MgHfNiPt [F4̄3m, #216]; r2SCAN meta-GGA; C_abs/V of a small sphere in water (400–700 nm): 22 μm²/μm³; C_abs/V of a small sphere in water (700–1350 nm): 7.1 μm²/μm³
MnSn₂(BO₃)₂ [C2/m, #12]; r²SCAN+U+rVV10 shifted to the HSE06 gap; long-wavelength index of refraction: 2.11; electronic dielectric constant: 4.46; index of refraction n for 589 nm light: 2.24; optical birefringence (λ → ∞): 0.190; Δn(589 nm): 0.321; optical absorption edge at 1 μm⁻¹ (direct transitions only): 2.75 eV
SrYON [Pbcm, #57]; r2SCAN meta-GGA; electron band mass: 0.44 m_e
LaNi9Si3 [C2/m]; r2SCAN meta-GGA; color coordinate L*: 81; CIE a*: -1; b*: 6; CIELAB chroma C*: 6